DFT results

- amorphous form of InGaZnO4, Ga atom (bonded to 3 O and 1 H; to 4 O without the defect; 1.75 Å from the defect) at an O vacancy holding two H (charge +2; as one H on metal and a hydroxyl; the missing O was bonded to 2 Ga and 1 Zn; nearest metals Ga at 1.8 Å, Ga at 1.9 Å, Zn at 2.5 Å, Zn at 3.9 Å and Ga at 3.9 Å): r²SCAN (remark: not checked against measurements; a learned potential made the glass; without the cell's charged background, about 0.2 eV higher per unit of positive charge; with the core hole its sign may differ) initial-state chemical shift of the Ga 1s binding energy from its mean in the defect-free film 0.69 eV, initial-state ΔBE(Ga 1s) vs. the same atom without the defect 0.77 eV